First-principles data

We ran DD-PBE0 on HSE06 geometries on a H–B defect pair ($\mathrm{H_{i}}$–$\mathrm{B_{Si}}$) in alpha-quartz silica (charge -1, spin 1/2, about C1 symmetry, nucleus: O with 2 Si at 1.60 to 1.61 Å, 2.38 Å from the atom with the most spin) (remark: this charge is never the stable one) and found that its isotropic hyperfine parameter a for ¹⁷O is -25.0 MHz, its axial component of the ¹⁷O hyperfine tensor, (A∥ − A$_{iso}$)/2 is -3.47 MHz, its ¹⁷O quadrupole coupling constant is -5.70 MHz and its spin density integrated over the atom's Voronoi cell is 0.019 electrons.
When the Mo interstitial ($\mathrm{Mo_{i}}$) in baddeleyite-type hafnium oxide (charge +3, spin 1/2, about C1 symmetry, nucleus: O with 1 Mo at 2.04 Å and 3 Hf at 2.17 to 2.18 Å, 2.04 Å from the atom with the most spin) is calculated with PBEsol on HSE06 geometries, the isotropic hyperfine parameter a for ¹⁷O is 0.12 MHz, the axial component of the ¹⁷O hyperfine tensor, (A∥ − A$_{iso}$)/2 is -8.05 MHz, the ¹⁷O quadrupole coupling constant is 3.00 MHz and the spin density integrated over the atom's Voronoi cell is 0.060 electrons.
We ran r²SCAN on HSE06 geometries on Fe replacing Zr ($\mathrm{Fe_{Zr}}$) in baddeleyite (zirconia) (charge 0, spin 2, about C1 symmetry, nucleus: O with 3 Zr at 2.10 to 2.20 Å and 1 Fe at 2.31 Å, 2.31 Å from the atom with the most spin) (remark: the ground state is unsure; in a test radical the isotropic part was over 25% off the all-electron value) and found that its isotropic hyperfine parameter a for ¹⁷O is -10.7 MHz and its axial component of the ¹⁷O hyperfine tensor, (A∥ − A$_{iso}$)/2 is -2.89 MHz.
When C replacing Al ($\mathrm{C_{Al}}$) in α-alumina (charge 0, spin 1/2, about C3 symmetry, nucleus: O with 1 C at 1.40 Å and 3 Al at 1.95 to 2.19 Å, 1.4 Å from the atom with the most spin, mean of 3 alike) is calculated with HSE06, the isotropic hyperfine parameter a for ¹⁷O is -34.3 MHz, the axial component of the ¹⁷O hyperfine tensor, (A∥ − A$_{iso}$)/2 is -11.8 MHz, the ¹⁷O quadrupole coupling constant is -9.26 MHz, the asymmetry of the EFG tensor is 0.23, the spin density integrated over the atom's Voronoi cell is 0.060 electrons and the integrated s spin density inside the atomic PAW sphere is 0.003 electrons.
We ran DD-PBE0 on HSE06 geometries on Au replacing Zn ($\mathrm{Au_{Zn}}$) in wurtzite zinc oxide (No. 186) (charge 0, spin 1/2, about Cs symmetry, nucleus: O with 4 Zn at 1.97 to 2.00 Å, 5.31 Å from the atom with the most spin) (remark: rough, as it's sensitive to the k-mesh) and found that its isotropic hyperfine parameter a for ¹⁷O is -3.42 MHz and its axial component of the ¹⁷O hyperfine tensor, (A∥ − A$_{iso}$)/2 is -1.38 MHz.
When a native O interstitial ($\mathrm{O_{i}}$) in monoclinic IGZO (InGaZnO$_4$) (No. 10) (Ga and Zn ordered in rows, charge -1, spin 1/2, about Cs symmetry, nucleus: O with 1 Ga at 1.92 Å, 2 Zn at 1.95 to 1.96 Å and 1 O at 2.08 Å, part of the defect and with the most spin) is calculated with PBEsol on HSE06 geometries (remark: this charge is never the stable one; the state is in doubt), the isotropic hyperfine parameter a for ¹⁷O is -46.2 MHz, the axial component of the ¹⁷O hyperfine tensor, (A∥ − A$_{iso}$)/2 is -70.2 MHz, the ¹⁷O quadrupole coupling constant is -5.57 MHz and the spin density integrated over the atom's Voronoi cell is 0.445 electrons.
We ran PBEsol on HSE06 geometries on Cu replacing Ti ($\mathrm{Cu_{Ti}}$) in rutile (titanium dioxide) (charge +2, spin 5/2, about C1 symmetry, nucleus: O with 2 Ti at 1.89 to 1.99 Å and 1 Cu at 1.96 Å, 1.96 Å from the atom with the most spin, mean of 2 alike) (remark: a lower, rearranged state exists; not a gapped ground state in this method) and found that its isotropic hyperfine parameter a for ¹⁷O is -13.5 MHz, its axial component of the ¹⁷O hyperfine tensor, (A∥ − A$_{iso}$)/2 is -4.34 MHz, its ¹⁷O quadrupole coupling constant is -4.42 MHz and its spin density integrated over the atom's Voronoi cell is 0.167 electrons.
When a H–Zn defect pair ($\mathrm{H_{i}}$–$\mathrm{Zn_{In}}$) in c-indium oxide (charge +1, spin 1/2, on the In site with 6 O at a mean 2.19 Å, about C1 symmetry, nucleus: O with 4 In at 2.14 to 2.29 Å, 2.66 Å from the atom with the most spin) is calculated with r²SCAN on HSE06 geometries (remark: in a test radical the isotropic part was over 25% off the all-electron value), the isotropic hyperfine parameter a for ¹⁷O is -18.2 MHz and the axial component of the ¹⁷O hyperfine tensor, (A∥ − A$_{iso}$)/2 is -21.2 MHz.